Task: estimate the vdW-DF3-opt2 result for ScAl2P6 (space group P6/mmm).
Answer: cell volume per atom 18.4 Å3/atom